Simulation summary

With DD-RSH-CAM, we obtain for a Na interstitial (Na_i) in sphalerite ZnSe a d_NN(Na–Zn) at q = +1 of 2.67 Å.